Calculated properties

| Formula | Space group | Theory | Result | expt. |
|---|---|---|---|---|
| rhombohedral sodium metaniobate | No. 167 | r2SCAN+rVV10 | crystal density 4.64 g/cm³; cohesion energy 6.06 eV per atom | NaNbO3 (lueshite, Pbcm): density = 4.44 g/cm³ |
| tetragonal Tl2SrCl4 | No. 139 | r2SCAN+rVV10 | E_f -1.91 eV per atom | - |
| orthorhombic CuZn | No. 62 | PBEsol, fully quasi-harmonic | mean linear thermal expansion coefficient at 300 K (full QHA, PBEsol) 19.6 ppm/K | - |
| orthorhombic zinc(II) sulfate | No. 63 | r2SCAN+rVV10 | lowest optic-mode frequency ω_opt,min 92 cm^-1; highest phonon frequency at Γ with the non-analytical term correction 1267 cm^-1; total width of the hyperbolic bands 564 cm^-1 | - |
| orthorhombic BiI2Br | No. 62 | r2SCAN+D3 | magnetic moment 0.00 μ_B/atom | - |
| orthorhombic LiCa2Pt2 | No. 71 | PBEsol, harmonic | lowest Γ-point optical phonon frequency (PBEsol, negative if imaginary) 89 cm^-1; ω_max(Γ) (PBEsol, no NAC) 443 cm^-1; lowest phonon frequency at cell-doubling q-points (PBEsol, negative if imaginary) 49 cm^-1; largest imaginary phonon frequency from PBEsol (shown as negative, 0 if none) 0 cm^-1; maximum lattice vibrational frequency at the PBEsol level 455 cm^-1; average phonon wavenumber in GGA-PBEsol 172 cm^-1 | - |
| tetragonal La4PdTl12 | No. 123 | r²SCAN | magnetic moment 0.00 μ_B/atom | - |
| D019 Mg0.25Cd0.75 | No. 194 | anisotropic Eliashberg theory in PBEsol | superconducting transition temperature from anisotropic Eliashberg theory 0.0 K | superconducting temperature = 0.185 K (DO_19) |